{"compound": "Ca4LiPd4Zn", "space_group": "C2/m, #12", "method": "r2SCAN meta-GGA", "mass density [g/cm³]": 5.110, "mean nearest-neighbour distance [angstrom]": 2.747, "unit-cell edge length a [angstrom]": 7.160, "lattice parameter b [angstrom]": 8.725, "lattice parameter c [angstrom]": 7.163, "β (conventional cell) [°]": 107.0}
{"compound": "Ga3InS4Te2", "space_group": "P1, #1", "method": "r2SCAN meta-GGA", "mass density [g/cm³]": 4.324, "mean nearest-neighbour distance [angstrom]": 2.341, "unit-cell edge length a [angstrom]": 6.802, "lattice parameter b [angstrom]": 6.919, "lattice parameter c [angstrom]": 7.632, "mean separation ⟨d⟩ between gallium and its 4 closest neighbors [angstrom]": 2.433}
{"compound": "GaAlSb2", "space_group": "R3m", "method": "r2SCAN meta-GGA", "mass density [g/cm³]": 4.830, "mean nearest-neighbour distance [angstrom]": 2.664, "unit-cell edge length a [angstrom]": 4.358, "lattice parameter c [angstrom]": 21.33, "minimum Ga–neighbor distance d_min [angstrom]": 2.661}
{"compound": "F6NaRb2Zn", "space_group": "Fm-3m, #225", "method": "r2SCAN meta-GGA", "mass density [g/cm³]": 4.164, "mean nearest-neighbour distance [angstrom]": 2.184, "unit-cell edge length a [angstrom]": 8.413, "average of the 12 shortest interatomic distances from the Rb site [angstrom]": 2.979}
{"compound": "Ga3HfIr3Mg3Ti2", "space_group": "Imm2, #44", "method": "HSE06 hybrid DFT", "mass density [g/cm³]": 10.26, "mean nearest-neighbour distance [angstrom]": 2.668, "unit-cell edge length a [angstrom]": 4.420, "lattice parameter b [angstrom]": 13.24, "lattice parameter c [angstrom]": 6.267, "mean separation ⟨d⟩ between titanium and its 8 closest neighbors [angstrom]": 2.677}
{"compound": "BIn3PSb3", "space_group": "R3m, #160", "method": "r2SCAN meta-GGA", "mass density [g/cm³]": 5.481, "mean nearest-neighbour distance [angstrom]": 2.535, "unit-cell edge length a [angstrom]": 4.289, "lattice parameter c [angstrom]": 42.87, "average of the 4 shortest interatomic distances from the P site [angstrom]": 2.590}
{"compound": "GeO4Si", "space_group": "Pnc2, #30", "method": "r2SCAN meta-GGA", "mass density [g/cm³]": 5.441, "mean nearest-neighbour distance [angstrom]": 1.779, "unit-cell edge length a [angstrom]": 4.632, "lattice parameter b [angstrom]": 4.193, "lattice parameter c [angstrom]": 5.176, "average of the 6 shortest interatomic distances from the Si site [angstrom]": 1.801}
{"compound": "Ge2S3SeSn2", "space_group": "R3m, #160", "method": "DFT (PBEsol)", "mass density [g/cm³]": 5.241, "mean nearest-neighbour distance [angstrom]": 2.703, "unit-cell edge length a [angstrom]": 3.936, "lattice parameter c [angstrom]": 39.53, "average of the 6 shortest interatomic distances from the Ge site [angstrom]": 2.739}
{"compound": "BaCsF3", "space_group": "R3c, #161", "method": "HSE06 hybrid DFT", "mass density [g/cm³]": 4.299, "mean nearest-neighbour distance [angstrom]": 2.657, "unit-cell edge length a [angstrom]": 7.093, "lattice parameter c [angstrom]": 17.41, "average of the 6 shortest interatomic distances from the Cs site [angstrom]": 3.092}
{"compound": "La2MgPt2", "space_group": "Immm, #71", "method": "DFT (PBEsol)", "mass density [g/cm³]": 9.962, "mean nearest-neighbour distance [angstrom]": 2.856, "unit-cell edge length a [angstrom]": 4.602, "lattice parameter b [angstrom]": 5.862, "lattice parameter c [angstrom]": 8.556, "average of the 4 shortest interatomic distances from the Mg site [angstrom]": 2.758}
{"compound": "strontium chloride", "space_group": "P-3m1, #164", "measured": "SrCl2 (fluorite, Fm-3m): density = 3.052 g/cm³ (300 K, X-ray)", "method": "r2SCAN+D3(BJ)", "mass density [g/cm³]": 2.788, "mean nearest-neighbour distance [angstrom]": 2.903, "unit-cell edge length a [angstrom]": 4.409, "average of the 6 shortest interatomic distances from the Sr site [angstrom]": 2.903}
{"compound": "Pb2SSe", "space_group": "P-4m2, #115", "method": "r2SCAN meta-GGA", "mass density [g/cm³]": 5.750, "mean nearest-neighbour distance [angstrom]": 2.897, "unit-cell edge length a [angstrom]": 4.783, "lattice parameter c [angstrom]": 13.27, "average of the 4 shortest interatomic distances from the Pb site [angstrom]": 2.911}
{"compound": "BrOSr", "space_group": "C2/m, #12", "method": "HSE06+D3", "mass density [g/cm³]": 4.029, "mean nearest-neighbour distance [angstrom]": 2.339, "unit-cell edge length a [angstrom]": 6.695, "lattice parameter b [angstrom]": 4.781, "lattice parameter c [angstrom]": 9.499, "β (conventional cell) [°]": 95.59}
{"compound": "InSbSe3", "space_group": "P2_1/m, #11", "measured": "InSbSe3 (α, orthorhombic): density = 6.07 g/cm³", "method": "r2SCAN+D3(BJ)", "mass density [g/cm³]": 5.927, "mean nearest-neighbour distance [angstrom]": 2.721, "unit-cell edge length a [angstrom]": 6.903, "lattice parameter b [angstrom]": 3.973, "lattice parameter c [angstrom]": 9.675, "β (conventional cell) [°]": 90.62}
{"compound": "HfSe4Si", "space_group": "I4_1/amd, #141", "method": "r2SCAN meta-GGA", "mass density [g/cm³]": 5.886, "mean nearest-neighbour distance [angstrom]": 2.349, "unit-cell edge length a [angstrom]": 8.672, "lattice parameter c [angstrom]": 7.840, "average distance from the Se site to its first coordination shell [angstrom]": 2.265}
{"compound": "Al2CuLaZn", "space_group": "I-4m2, #119", "method": "r2SCAN meta-GGA", "mass density [g/cm³]": 5.473, "mean nearest-neighbour distance [angstrom]": 2.682, "unit-cell edge length a [angstrom]": 4.350, "lattice parameter c [angstrom]": 10.32, "average of the 4 shortest interatomic distances from the Cu site [angstrom]": 2.517}